We ran r2SCAN+U on Ba$_2$Cu$_2$O$_6$Sb (C2/m) and found that its mean Bader effective charge Q$_B$ of Ba is 1.58 e, its mean Bader effective charge Q$_B$ of Cu is 0.82 e, its mean Bader effective charge Q$_B$ of Sb is 3.01 e and its mean Bader effective charge Q$_B$ of O is -1.30 e.
We ran DFT (r2SCAN) on TbPtSn (Pnma) and found that its second-order elastic constant C$_{11}$ is 174 GPa, its second-order elastic constant C$_{12}$ is 68.5 GPa, its second-order elastic constant C$_{13}$ is 71.3 GPa, its second-order elastic constant C$_{22}$ is 189 GPa, its second-order elastic constant C$_{23}$ is 128 GPa and its second-order elastic constant C$_{33}$ is 190 GPa.